{"formula": "PdTe2", "sg": "P-3m1", "xc": "r2SCAN+rVV10", "palladium phonon band centre [cm-1]": 145, "tellurium phonon band centre [cm-1]": 104}